Task: estimate the HSE06 result for the (B_Si + Mg_Si) complex in 4H-SiC (4H polytype, charge -2, spin 1/2, on the quasi-cubic site of Si and the quasi-cubic site of Si, about C1 symmetry, nucleus: C with 1 B at 1.78 Å and 3 Si at 1.88 to 1.90 Å, 2.63 Å from the atom with the most spin).
Answer: carbon-13 contact hyperfine coupling 53.5 MHz, dipolar part of the ¹³C hyperfine interaction, (A∥ − A_iso)/2 8.28 MHz, Voronoi spin population of the atom 0.083 electrons, s-projected spin magnetization within the atom's PAW sphere 0.009 electrons and site-projected net spin of p character (PAW sphere) 0.046 electrons